Within MACE-MPA-0 (machine-learned potential), GePb3C3Sn in Pmm2 (-0.75% uniaxial deformation along [100]) is found to have a strain energy Es of 0.318 meV/atom and an applied uniaxial stress (σ > 0 for tension) of -0.656 GPa.

BaSrZr2O6 in Amm2 (+1.2% uniaxial deformation along [001]) was studied in SevenNet-0 (machine-learned potential), where its strain energy Es equals 1.195 meV/atom and its applied uniaxial stress (σ > 0 for tension) equals 2.091 GPa.

Within SevenNet-l3i5 (machine-learned potential), Ge3Si5 in Amm2 (-1.6% uniaxial deformation along [010]) is found to have a strain energy Es of 1.964 meV/atom and an applied uniaxial stress (σ > 0 for tension) of -1.818 GPa.

Within PBE+D3(BJ), WMoS2Te2 in P-6m2 (+0.5% uniaxial deformation along [0001]) is found to have a strain energy Es of 0.063 meV/atom and an applied uniaxial stress (σ > 0 for tension) of 0.338 GPa.

A sheet of MgAl2H8 (+1% biaxial strain in its plane) was studied in r2SCAN, where its strain energy Es equals 0.230 meV/atom and its mean in-plane stress (σxx + σyy)/2 (negative in compression) equals 0.306 N/m.

InGa3TeSe3 in P3m1 (-0.75% (0001) biaxial strain) was studied in PBE+D3(BJ), where its strain energy Es equals 0.985 meV/atom and its average in-plane stress (tensile positive) equals -0.724 GPa.

VNbMo2O10 in P4mm (shear strain of +3.6% between the [001] and [100] directions) was studied in CHGNet 0.3.0 (machine-learned potential), where its strain energy Es equals 1.278 meV/atom and its shear stress component equals 0.766 GPa.

Within PBEsol, K3Ca2SbO6 in Fddd (-3.6% uniaxial deformation along [010]) is found to have a strain energy Es of 8.750 meV/atom and an applied uniaxial stress (σ > 0 for tension) of -5.341 GPa.

trigonal elemental selenium (-0.5% (0001) biaxial strain) was studied in PBE+D3, where its strain energy Es equals 0.089 meV/atom and its average in-plane stress (tensile positive) equals -0.107 GPa.

Within PET-MAD-S 1.6 (machine-learned potential), defect chalcopyrite mercury selenogallate (+1% (001) biaxial strain) is found to have a strain energy Es of 0.687 meV/atom and an average in-plane stress (tensile positive) of 0.419 GPa.

GeSi2 in P-3m1 (+1.2% uniaxial deformation along [1-100]) was studied in rSCAN, where its strain energy Es equals 1.521 meV/atom and its applied uniaxial stress (σ > 0 for tension) equals 1.950 GPa.

Within GFN1-xTB (tight binding), CoNiSi4 in C2/m (-3% (010) biaxial strain) is found to have a strain energy Es of 15.27 meV/atom and an average in-plane stress (tensile positive) of -6.047 GPa.

Within PBE, HfTiZr2S8 in C222 (-1.5% (100) biaxial strain) is found to have a strain energy Es of 2.441 meV/atom and an average in-plane stress (tensile positive) of -1.054 GPa.

Within CHGNet 0.3.0+D3(BJ) (machine-learned potential), Hf3ZrSi4S4 in I4mm (under biaxial strain of +1.6% in the (100) plane, other dimensions fixed) is found to have a strain energy Es of 9.428 meV/atom and an average in-plane stress (tensile positive) of 4.874 GPa.

A two-dimensional crystal of TiSnS4 (in-plane εxx = εyy = +1%) was studied in PBE, where its strain energy Es equals 1.536 meV/atom and its mean in-plane stress (σxx + σyy)/2 (negative in compression) equals 0.778 N/m.

Within PET-OMat-S (machine-learned potential), Sc3InGaN5 in Cm (-1.2% (001) biaxial strain) is found to have a strain energy Es of 3.551 meV/atom and an average in-plane stress (tensile positive) of -4.137 GPa.

cuprite red copper oxide (+1.2% (001) biaxial strain) was studied in PBEsol, where its strain energy Es equals 0.445 meV/atom.

Within CHGNet 0.3.0 (machine-learned potential), Fe2O3 (diiron trioxide) in R-3c (+1.5% uniaxial deformation along [1-100]) is found to have a strain energy Es of 1.012 meV/atom and an applied uniaxial stress (σ > 0 for tension) of 2.022 GPa.

Within PET-OMat-S (machine-learned potential), Ti2S3O in Amm2 (+1.6% strain along the [010] axis, no transverse cell relaxation) is found to have a strain energy Es of 2.764 meV/atom and an applied uniaxial stress (σ > 0 for tension) of 3.137 GPa.

A two-dimensional crystal of ZrSnSe4 (in-plane εxx = εyy = +2.4%) was studied in r2SCAN, where its strain energy Es equals 10.77 meV/atom and its mean in-plane stress (σxx + σyy)/2 (negative in compression) equals 1.640 N/m.

Pb2ZrTiO6 in P4mm (-3.6% biaxial strain in the (100) plane, other dimensions held) was studied in CHGNet 0.3.0 (machine-learned potential), where its strain energy Es equals 23.44 meV/atom and its average in-plane stress (tensile positive) equals -7.607 GPa.

WMoO6 in P4mm (-2.4% biaxial strain in the (001) plane, other dimensions held) was studied in PET-OMat-S (machine-learned potential), where its strain energy Es equals 26.41 meV/atom and its average in-plane stress (tensile positive) equals -12.82 GPa.

Ge9Si in R3m (+1% uniaxial deformation along [11-20]) was studied in GFN1-xTB (tight binding), where its strain energy Es equals 0.700 meV/atom and its applied uniaxial stress (σ > 0 for tension) equals 0.901 GPa.

Within LDA, In4Al2N4AsP in Cm (+1% uniaxial deformation along [010]) is found to have a strain energy Es of 0.709 meV/atom and an applied uniaxial stress (σ > 0 for tension) of 1.241 GPa.